Calculated properties

PBEsol predicts that HfTa4C5 [R-3m, no. 166] has an enthalpy of formation of -0.77 eV/atom.